Computed values

[r²SCAN+rVV10] amorphous Si0.48H0.28C0.18N0.06 (1.951 g/cc) (remark: a learned potential made the glass; the alloy has partly unmixed; this method failed its lab check; its conductivities tend to be low): harmonic (Allen-Feldman) thermal conductivity at 600 K = 0.580 W m⁻¹ K⁻¹
[r²SCAN+rVV10] amorphous Ge43Te57 (remark: a learned potential made the glass; this method failed its lab check; its conductivities tend to be low): harmonic (Allen-Feldman) thermal conductivity at 100 K = 0.143 W m⁻¹ K⁻¹, harmonic (Allen-Feldman) thermal conductivity at 150 K = 0.149 W m⁻¹ K⁻¹, harmonic (Allen-Feldman) thermal conductivity at 200 K = 0.151 W m⁻¹ K⁻¹, harmonic (Allen-Feldman) thermal conductivity at 250 K = 0.152 W m⁻¹ K⁻¹, harmonic (Allen-Feldman) thermal conductivity at 400 K = 0.153 W m⁻¹ K⁻¹, harmonic (Allen-Feldman) thermal conductivity at 500 K = 0.154 W m⁻¹ K⁻¹
[r²SCAN+rVV10] amorphous Hf0.82Sc0.13Mg0.05O1.885 (remark: a learned potential made the glass; this method failed its lab check; its conductivities tend to be low): harmonic (Allen-Feldman) thermal conductivity at 100 K = 0.412 W m⁻¹ K⁻¹, harmonic (Allen-Feldman) thermal conductivity at 150 K = 0.577 W m⁻¹ K⁻¹, harmonic (Allen-Feldman) thermal conductivity at 200 K = 0.703 W m⁻¹ K⁻¹, harmonic (Allen-Feldman) thermal conductivity at 250 K = 0.794 W m⁻¹ K⁻¹, harmonic (Allen-Feldman) thermal conductivity at 400 K = 0.942 W m⁻¹ K⁻¹, harmonic (Allen-Feldman) thermal conductivity at 500 K = 0.987 W m⁻¹ K⁻¹
[r²SCAN+rVV10] amorphous Ga13Ge25Se62 (remark: a learned potential made the glass; this method failed its lab check; its conductivities tend to be low): harmonic (Allen-Feldman) thermal conductivity at 100 K = 0.159 W m⁻¹ K⁻¹, harmonic (Allen-Feldman) thermal conductivity at 150 K = 0.172 W m⁻¹ K⁻¹, harmonic (Allen-Feldman) thermal conductivity at 200 K = 0.178 W m⁻¹ K⁻¹, harmonic (Allen-Feldman) thermal conductivity at 250 K = 0.181 W m⁻¹ K⁻¹, harmonic (Allen-Feldman) thermal conductivity at 400 K = 0.185 W m⁻¹ K⁻¹, harmonic (Allen-Feldman) thermal conductivity at 500 K = 0.186 W m⁻¹ K⁻¹
[r²SCAN+rVV10] amorphous Ge30P10Te43Se17 (remark: a learned potential made the glass; this method failed its lab check; its conductivities tend to be low): harmonic (Allen-Feldman) thermal conductivity at 100 K = 0.127 W m⁻¹ K⁻¹, harmonic (Allen-Feldman) thermal conductivity at 150 K = 0.133 W m⁻¹ K⁻¹, harmonic (Allen-Feldman) thermal conductivity at 200 K = 0.135 W m⁻¹ K⁻¹, harmonic (Allen-Feldman) thermal conductivity at 250 K = 0.136 W m⁻¹ K⁻¹, harmonic (Allen-Feldman) thermal conductivity at 400 K = 0.137 W m⁻¹ K⁻¹, harmonic (Allen-Feldman) thermal conductivity at 500 K = 0.137 W m⁻¹ K⁻¹
[r²SCAN+rVV10] amorphous Ga19Se19Si11Te51 (remark: a learned potential made the glass; this method failed its lab check; its conductivities tend to be low): harmonic (Allen-Feldman) thermal conductivity at 600 K = 0.121 W m⁻¹ K⁻¹
[r²SCAN+rVV10] amorphous In75Ga25 oxide (remark: a learned potential made the glass; this method failed its lab check; its conductivities tend to be low): harmonic (Allen-Feldman) thermal conductivity at 600 K = 0.893 W m⁻¹ K⁻¹
[r²SCAN+rVV10] amorphous Zn0.41Ga0.32In0.27O1.295 (remark: a learned potential made the glass; this method failed its lab check; its conductivities tend to be low): harmonic (Allen-Feldman) thermal conductivity at 600 K = 0.860 W m⁻¹ K⁻¹
[r²SCAN+rVV10] amorphous Hf0.33La0.26Al0.24Y0.17O1.665 (remark: a learned potential made the glass; this method failed its lab check; its conductivities tend to be low): harmonic (Allen-Feldman) thermal conductivity at 100 K = 0.398 W m⁻¹ K⁻¹, harmonic (Allen-Feldman) thermal conductivity at 150 K = 0.548 W m⁻¹ K⁻¹, harmonic (Allen-Feldman) thermal conductivity at 200 K = 0.657 W m⁻¹ K⁻¹, harmonic (Allen-Feldman) thermal conductivity at 250 K = 0.735 W m⁻¹ K⁻¹, harmonic (Allen-Feldman) thermal conductivity at 400 K = 0.857 W m⁻¹ K⁻¹, harmonic (Allen-Feldman) thermal conductivity at 500 K = 0.895 W m⁻¹ K⁻¹
[r²SCAN+rVV10] amorphous C0.56H0.44 (1.587 g/cc) (remark: a learned potential made the glass; this method failed its lab check; its conductivities tend to be low): harmonic (Allen-Feldman) thermal conductivity at 100 K = 0.324 W m⁻¹ K⁻¹, harmonic (Allen-Feldman) thermal conductivity at 150 K = 0.469 W m⁻¹ K⁻¹, harmonic (Allen-Feldman) thermal conductivity at 200 K = 0.586 W m⁻¹ K⁻¹, harmonic (Allen-Feldman) thermal conductivity at 250 K = 0.680 W m⁻¹ K⁻¹, harmonic (Allen-Feldman) thermal conductivity at 400 K = 0.877 W m⁻¹ K⁻¹, harmonic (Allen-Feldman) thermal conductivity at 500 K = 0.959 W m⁻¹ K⁻¹
[r²SCAN+rVV10] amorphous As24Ge42Se34 (remark: a learned potential made the glass; this method failed its lab check; its conductivities tend to be low): harmonic (Allen-Feldman) thermal conductivity at 100 K = 0.185 W m⁻¹ K⁻¹, harmonic (Allen-Feldman) thermal conductivity at 150 K = 0.200 W m⁻¹ K⁻¹, harmonic (Allen-Feldman) thermal conductivity at 200 K = 0.206 W m⁻¹ K⁻¹, harmonic (Allen-Feldman) thermal conductivity at 250 K = 0.209 W m⁻¹ K⁻¹, harmonic (Allen-Feldman) thermal conductivity at 400 K = 0.212 W m⁻¹ K⁻¹, harmonic (Allen-Feldman) thermal conductivity at 500 K = 0.213 W m⁻¹ K⁻¹
[r²SCAN+rVV10] amorphous Hf0.67Si0.27Al0.06O1.97 (remark: a learned potential made the glass; this method failed its lab check; its conductivities tend to be low): harmonic (Allen-Feldman) thermal conductivity at 600 K = 0.850 W m⁻¹ K⁻¹
[r²SCAN+rVV10] amorphous Mg0.38Al0.31Si0.31O1.465 (remark: a learned potential made the glass; this method failed its lab check; its conductivities tend to be low): harmonic (Allen-Feldman) thermal conductivity at 600 K = 1.41 W m⁻¹ K⁻¹
[r²SCAN+rVV10] amorphous Al0.49Si0.28Hf0.23O1.755 (remark: a learned potential made the glass; this method failed its lab check; its conductivities tend to be low): harmonic (Allen-Feldman) thermal conductivity at 100 K = 0.376 W m⁻¹ K⁻¹, harmonic (Allen-Feldman) thermal conductivity at 150 K = 0.555 W m⁻¹ K⁻¹, harmonic (Allen-Feldman) thermal conductivity at 200 K = 0.691 W m⁻¹ K⁻¹, harmonic (Allen-Feldman) thermal conductivity at 250 K = 0.793 W m⁻¹ K⁻¹, harmonic (Allen-Feldman) thermal conductivity at 400 K = 0.969 W m⁻¹ K⁻¹, harmonic (Allen-Feldman) thermal conductivity at 500 K = 1.03 W m⁻¹ K⁻¹
[r²SCAN+rVV10] amorphous In0.37Sn0.34Zn0.29O1.525 (remark: a learned potential made the glass; this method failed its lab check; its conductivities tend to be low): harmonic (Allen-Feldman) thermal conductivity at 100 K = 0.444 W m⁻¹ K⁻¹, harmonic (Allen-Feldman) thermal conductivity at 150 K = 0.583 W m⁻¹ K⁻¹, harmonic (Allen-Feldman) thermal conductivity at 200 K = 0.680 W m⁻¹ K⁻¹, harmonic (Allen-Feldman) thermal conductivity at 250 K = 0.747 W m⁻¹ K⁻¹, harmonic (Allen-Feldman) thermal conductivity at 400 K = 0.849 W m⁻¹ K⁻¹, harmonic (Allen-Feldman) thermal conductivity at 500 K = 0.879 W m⁻¹ K⁻¹
[r²SCAN+rVV10] amorphous Ga57In43 oxide (remark: a learned potential made the glass; this method failed its lab check; its conductivities tend to be low): harmonic (Allen-Feldman) thermal conductivity at 100 K = 0.462 W m⁻¹ K⁻¹, harmonic (Allen-Feldman) thermal conductivity at 150 K = 0.610 W m⁻¹ K⁻¹, harmonic (Allen-Feldman) thermal conductivity at 200 K = 0.709 W m⁻¹ K⁻¹, harmonic (Allen-Feldman) thermal conductivity at 250 K = 0.778 W m⁻¹ K⁻¹, harmonic (Allen-Feldman) thermal conductivity at 400 K = 0.885 W m⁻¹ K⁻¹, harmonic (Allen-Feldman) thermal conductivity at 500 K = 0.917 W m⁻¹ K⁻¹
[r²SCAN+rVV10] amorphous Ge38As21Se41 (remark: a learned potential made the glass; this method failed its lab check; its conductivities tend to be low): harmonic (Allen-Feldman) thermal conductivity at 100 K = 0.167 W m⁻¹ K⁻¹, harmonic (Allen-Feldman) thermal conductivity at 150 K = 0.179 W m⁻¹ K⁻¹, harmonic (Allen-Feldman) thermal conductivity at 200 K = 0.184 W m⁻¹ K⁻¹, harmonic (Allen-Feldman) thermal conductivity at 250 K = 0.186 W m⁻¹ K⁻¹, harmonic (Allen-Feldman) thermal conductivity at 400 K = 0.189 W m⁻¹ K⁻¹, harmonic (Allen-Feldman) thermal conductivity at 500 K = 0.190 W m⁻¹ K⁻¹
[r²SCAN+rVV10] amorphous B78Si13H9 at 1.985 g/cm³ (remark: a learned potential made the glass; this method failed its lab check; its conductivities tend to be low): harmonic (Allen-Feldman) thermal conductivity at 600 K = 1.02 W m⁻¹ K⁻¹
[r²SCAN+rVV10] amorphous (SiO2)0.592(CaO)0.408 (remark: a learned potential made the glass; this method failed its lab check; its conductivities tend to be low): harmonic (Allen-Feldman) thermal conductivity at 600 K = 0.968 W m⁻¹ K⁻¹
[r²SCAN+rVV10] amorphous In0.93Si0.07O1.535 (remark: a learned potential made the glass; this method failed its lab check; its conductivities tend to be low): harmonic (Allen-Feldman) thermal conductivity at 100 K = 0.426 W m⁻¹ K⁻¹, harmonic (Allen-Feldman) thermal conductivity at 150 K = 0.554 W m⁻¹ K⁻¹, harmonic (Allen-Feldman) thermal conductivity at 200 K = 0.642 W m⁻¹ K⁻¹, harmonic (Allen-Feldman) thermal conductivity at 250 K = 0.702 W m⁻¹ K⁻¹, harmonic (Allen-Feldman) thermal conductivity at 400 K = 0.791 W m⁻¹ K⁻¹, harmonic (Allen-Feldman) thermal conductivity at 500 K = 0.818 W m⁻¹ K⁻¹
[r²SCAN+rVV10] amorphous Sb21Se79 (remark: a learned potential made the glass; this method failed its lab check; its conductivities tend to be low): harmonic (Allen-Feldman) thermal conductivity at 600 K = 0.145 W m⁻¹ K⁻¹
[r²SCAN+rVV10] amorphous (SiO2)0.668(Li2O)0.332 (remark: a learned potential made the glass; this method failed its lab check; its conductivities tend to be low): harmonic (Allen-Feldman) thermal conductivity at 100 K = 0.491 W m⁻¹ K⁻¹, harmonic (Allen-Feldman) thermal conductivity at 150 K = 0.710 W m⁻¹ K⁻¹, harmonic (Allen-Feldman) thermal conductivity at 200 K = 0.866 W m⁻¹ K⁻¹, harmonic (Allen-Feldman) thermal conductivity at 250 K = 0.978 W m⁻¹ K⁻¹, harmonic (Allen-Feldman) thermal conductivity at 400 K = 1.17 W m⁻¹ K⁻¹, harmonic (Allen-Feldman) thermal conductivity at 500 K = 1.23 W m⁻¹ K⁻¹
[r²SCAN+rVV10] amorphous Ta0.58Y0.37Hf0.05O2.105 (remark: a learned potential made the glass; this method failed its lab check; its conductivities tend to be low): harmonic (Allen-Feldman) thermal conductivity at 100 K = 0.399 W m⁻¹ K⁻¹, harmonic (Allen-Feldman) thermal conductivity at 150 K = 0.536 W m⁻¹ K⁻¹, harmonic (Allen-Feldman) thermal conductivity at 200 K = 0.635 W m⁻¹ K⁻¹, harmonic (Allen-Feldman) thermal conductivity at 250 K = 0.706 W m⁻¹ K⁻¹, harmonic (Allen-Feldman) thermal conductivity at 400 K = 0.822 W m⁻¹ K⁻¹, harmonic (Allen-Feldman) thermal conductivity at 500 K = 0.859 W m⁻¹ K⁻¹
[r²SCAN+rVV10] amorphous Al0.56Lu0.33Ti0.11O1.555 (remark: a learned potential made the glass; this method failed its lab check; its conductivities tend to be low): harmonic (Allen-Feldman) thermal conductivity at 100 K = 0.367 W m⁻¹ K⁻¹, harmonic (Allen-Feldman) thermal conductivity at 150 K = 0.549 W m⁻¹ K⁻¹, harmonic (Allen-Feldman) thermal conductivity at 200 K = 0.693 W m⁻¹ K⁻¹, harmonic (Allen-Feldman) thermal conductivity at 250 K = 0.801 W m⁻¹ K⁻¹, harmonic (Allen-Feldman) thermal conductivity at 400 K = 0.983 W m⁻¹ K⁻¹, harmonic (Allen-Feldman) thermal conductivity at 500 K = 1.04 W m⁻¹ K⁻¹
[r²SCAN+rVV10] amorphous Al0.4Si0.4Ca0.2O1.6 (remark: a learned potential made the glass; this method failed its lab check; its conductivities tend to be low): harmonic (Allen-Feldman) thermal conductivity at 600 K = 1.14 W m⁻¹ K⁻¹
[r²SCAN+rVV10] amorphous Ge24Si10Se41Te25 (remark: a learned potential made the glass; this method failed its lab check; its conductivities tend to be low): harmonic (Allen-Feldman) thermal conductivity at 100 K = 0.127 W m⁻¹ K⁻¹, harmonic (Allen-Feldman) thermal conductivity at 150 K = 0.134 W m⁻¹ K⁻¹, harmonic (Allen-Feldman) thermal conductivity at 200 K = 0.137 W m⁻¹ K⁻¹, harmonic (Allen-Feldman) thermal conductivity at 250 K = 0.139 W m⁻¹ K⁻¹, harmonic (Allen-Feldman) thermal conductivity at 400 K = 0.141 W m⁻¹ K⁻¹, harmonic (Allen-Feldman) thermal conductivity at 500 K = 0.141 W m⁻¹ K⁻¹
[r²SCAN+rVV10] amorphous B51Mg26Si13Ca10 oxide (remark: a learned potential made the glass; this method failed its lab check; its conductivities tend to be low): harmonic (Allen-Feldman) thermal conductivity at 600 K = 0.993 W m⁻¹ K⁻¹
[r²SCAN+rVV10] amorphous Ta39Ti33Zr28 oxide (remark: a learned potential made the glass; this method failed its lab check; its conductivities tend to be low): harmonic (Allen-Feldman) thermal conductivity at 600 K = 1.05 W m⁻¹ K⁻¹
[r²SCAN+rVV10] amorphous Ge32Sb15Te53 (remark: a learned potential made the glass; this method failed its lab check; its conductivities tend to be low): harmonic (Allen-Feldman) thermal conductivity at 600 K = 0.168 W m⁻¹ K⁻¹
[r²SCAN+rVV10] amorphous Hf0.67Al0.22Ti0.11O1.89 (remark: a learned potential made the glass; this method failed its lab check; its conductivities tend to be low): harmonic (Allen-Feldman) thermal conductivity at 100 K = 0.384 W m⁻¹ K⁻¹, harmonic (Allen-Feldman) thermal conductivity at 150 K = 0.554 W m⁻¹ K⁻¹, harmonic (Allen-Feldman) thermal conductivity at 200 K = 0.690 W m⁻¹ K⁻¹, harmonic (Allen-Feldman) thermal conductivity at 250 K = 0.793 W m⁻¹ K⁻¹, harmonic (Allen-Feldman) thermal conductivity at 400 K = 0.965 W m⁻¹ K⁻¹, harmonic (Allen-Feldman) thermal conductivity at 500 K = 1.02 W m⁻¹ K⁻¹
[r²SCAN+rVV10] amorphous B-H (25 at.% H, balance B, 1.286 g/cc) (remark: a learned potential made the glass; this method failed its lab check; its conductivities tend to be low): harmonic (Allen-Feldman) thermal conductivity at 100 K = 0.203 W m⁻¹ K⁻¹, harmonic (Allen-Feldman) thermal conductivity at 150 K = 0.293 W m⁻¹ K⁻¹, harmonic (Allen-Feldman) thermal conductivity at 200 K = 0.370 W m⁻¹ K⁻¹, harmonic (Allen-Feldman) thermal conductivity at 250 K = 0.435 W m⁻¹ K⁻¹, harmonic (Allen-Feldman) thermal conductivity at 400 K = 0.561 W m⁻¹ K⁻¹, harmonic (Allen-Feldman) thermal conductivity at 500 K = 0.607 W m⁻¹ K⁻¹
[r²SCAN+rVV10] amorphous Si72Ti16Al12 oxide (remark: a learned potential made the glass; this method failed its lab check; its conductivities tend to be low): harmonic (Allen-Feldman) thermal conductivity at 600 K = 1.09 W m⁻¹ K⁻¹